DFT results

ScInAlN3 [#156] (at 2 GPa) was studied in HSE06+BSE, where its n_BSE(589 nm) equals 2.784.
spinel CdAl2O4 [Fd-3m] was studied in HSE06+BSE, where its n_BSE(589 nm) equals 1.953.
Ca3MgO4 [#65] (uniaxially strained by +1.6% along [001], zero transverse strain) was studied in HSE06+BSE, where its n_BSE(589 nm) equals 2.014.
ordered CaS0.5Se0.5 [#166] (uniaxially strained by +1.5% along [0001], zero transverse strain) was studied in HSE06+BSE, where its n_BSE(589 nm) equals 2.485.
CsLiS [#194] was studied in HSE06+BSE, where its n_BSE(589 nm) equals 2.221.
Within HSE06+BSE, SrHfO3 [#148] (+2% equibiaxial strain in (0001)) is found to have a n_BSE(589 nm) of 2.010.
ordered Sn0.5Si0.5O2 [#65] (+1% equibiaxial strain in (010)) was studied in HSE06+BSE, where its n_BSE(589 nm) equals 1.978.
Within HSE06+BSE, Ga2AlBN4 [#111] (strained +1.5% in shear between [100] and [001]) is found to have a n_BSE(589 nm) of 2.402.
Within G0W0+BSE, MgSc2GeO6 [#146] (fixed MgSc2SnO6 cell) is found to have a n_BSE(589 nm) of 2.019.
Lu2BiSbO6 [#146] was studied in HSE06+BSE, where its n_BSE(589 nm) equals 2.399.
BaSrCdB2O6 [#8] was studied in G0W0+BSE, where its n_BSE(589 nm) equals 1.851.
ordered Mg0.375Zn0.625O [#156] was studied in G0W0+BSE, where its n_BSE(589 nm) equals 1.904.